[r2SCAN] a-InGaZnO (In:Ga:Zn = 2:1:3), O atom (bonded to 1 Ga and 3 Zn; 3.39 Å from the defect) at an O vacancy (charge +2; the missing O was bonded to 2 In and 1 Zn; nearest metals In at 2.3 Å, In at 2.5 Å, Zn at 2.8 Å, Ga at 2.9 Å and Ga at 3.0 Å) (remark: not checked against measurements; a learned potential made the glass; without the cell's charged background, about 0.2 eV higher per unit of positive charge; with the core hole its sign may differ): O 1s binding energy shift without final-state effects, relative to the O average in the defect-free film = 0.42 eV, initial-state contribution to the O 1s binding energy shift, referenced to the same atom with no defect present = -0.14 eV
[r2SCAN] a-InGaZnO (In:Ga:Zn = 2:1:2), O atom (bonded to 3 In and 1 Zn; 3.00 Å from the defect) at interstitial H (charge -1; as H on metal; nearest metals Ga at 1.6 Å, Ga at 1.9 Å, Zn at 3.1 Å, In at 3.1 Å and Ga at 3.4 Å) (remark: not checked against measurements; a learned potential made the glass; usually not the lowest form at this charge; includes a lasting rearrangement of the glass; without the cell's charged background, about 0.2 eV higher per unit of positive charge; with the core hole its sign may differ): O 1s binding energy shift without final-state effects, relative to the O average in the defect-free film = -0.12 eV, initial-state contribution to the O 1s binding energy shift, referenced to the same atom with no defect present = 0.02 eV
[r2SCAN] amorphous Ga-Zn oxide (Ga:Zn = 1:1), O atom (bonded to 2 Ga and 1 Zn; 3.47 Å from the defect) at interstitial H (charge -1; as H on metal; nearest metals Ga at 1.5 Å, Zn at 2.1 Å, Ga at 2.7 Å, Zn at 2.9 Å and Ga at 3.1 Å) (remark: not checked against measurements; a learned potential made the glass; usually not the lowest form at this charge; without the cell's charged background, about 0.2 eV higher per unit of positive charge; with the core hole its sign may differ): O 1s binding energy shift without final-state effects, relative to the O average in the defect-free film = -0.04 eV, initial-state contribution to the O 1s binding energy shift, referenced to the same atom with no defect present = -0.09 eV
[r2SCAN] a-Ga-Zn-O (cation ratio Ga:Zn = 1:2), O atom (bonded to 1 Ga and 3 Zn; 3.20 Å from the defect) at an O vacancy holding one H (charge +1; as H on metal; the missing O was bonded to 3 Ga; nearest metals Ga at 1.8 Å, Ga at 1.9 Å, Ga at 2.5 Å, Zn at 3.4 Å and Zn at 3.6 Å) (remark: not checked against measurements; a learned potential made the glass; includes a lasting rearrangement of the glass; without the cell's charged background, about 0.2 eV higher per unit of positive charge; with the core hole its sign may differ): O 1s binding energy shift without final-state effects, relative to the O average in the defect-free film = 0.36 eV, initial-state contribution to the O 1s binding energy shift, referenced to the same atom with no defect present = 0.35 eV
[r2SCAN] amorphous In-Ga oxide (In:Ga = 1:2), O atom (neighbours Ga at 1.88 Å (which has 4 O), Ga at 2.01 Å (5 O), In at 2.16 Å (5 O), In at 2.45 Å (5 O); 1.63 Å from the defect) at an O vacancy (charge +2; the missing O was bonded to 2 In and 1 Ga; nearest metals In at 2.1 Å, Ga at 2.2 Å, In at 2.5 Å, In at 2.9 Å and In at 3.1 Å) (remark: not checked against measurements; a learned potential made the glass; includes a lasting rearrangement of the glass; without the cell's charged background, about 0.2 eV higher per unit of positive charge; with the core hole its sign may differ): O 1s binding energy shift without final-state effects, relative to the O average in the defect-free film = 0.80 eV, initial-state contribution to the O 1s binding energy shift, referenced to the same atom with no defect present = 0.76 eV
[r2SCAN] a-InGaZnO (In:Ga:Zn = 5:1:3), O atom (bonded to 2 In and 2 Zn; 3.94 Å from the defect) at an O vacancy holding two H (charge +2; as one H on metal and a hydroxyl; the missing O was bonded to 2 In, 1 Ga and 1 Zn; nearest metals In at 2.2 Å, Zn at 2.2 Å, In at 2.3 Å, Ga at 2.3 Å and In at 3.4 Å) (remark: not checked against measurements; a learned potential made the glass; without the cell's charged background, about 0.2 eV higher per unit of positive charge; with the core hole its sign may differ): O 1s binding energy shift without final-state effects, relative to the O average in the defect-free film = 0.28 eV, initial-state contribution to the O 1s binding energy shift, referenced to the same atom with no defect present = 0.03 eV
[r2SCAN] amorphous In-Zn oxide (In:Zn = 1:1), O atom (bonded to 2 In and 3 Zn; to 2 In and 2 Zn without the defect; 3.62 Å from the defect) at an O vacancy with one H 4.1 Å away (charge -1; as H on metal; the missing O was bonded to 2 In and 2 Zn; the metals nearest to the vacant site are Zn at 1.6 Å, In at 1.8 Å, In at 2.5 Å, In at 3.1 Å and Zn at 3.3 Å) (remark: not checked against measurements; a learned potential made the glass; metals trap two of the electrons, and in HSE06 such forms are almost never as stable as charge +1; without the cell's charged background, about 0.2 eV higher per unit of positive charge; with the core hole its sign may differ): O 1s binding energy shift without final-state effects, relative to the O average in the defect-free film = -0.34 eV, initial-state contribution to the O 1s binding energy shift, referenced to the same atom with no defect present = -0.14 eV
[r2SCAN] a-In-Ga-O (cation ratio In:Ga = 3:1), O atom (bonded to 4 In; to 3 In and 1 Ga without the defect; 3.02 Å from the defect) at an O vacancy (charge 0; the missing O was bonded to 3 In and 1 Ga; nearest metals In at 1.5 Å, In at 2.4 Å, Ga at 2.5 Å, In at 2.6 Å and In at 2.8 Å) (remark: not checked against measurements; a learned potential made the glass; it may ionize in a larger cell; includes a lasting rearrangement of the glass; with the core hole its sign may differ): O 1s binding energy shift without final-state effects, relative to the O average in the defect-free film = -0.14 eV, initial-state contribution to the O 1s binding energy shift, referenced to the same atom with no defect present = -0.55 eV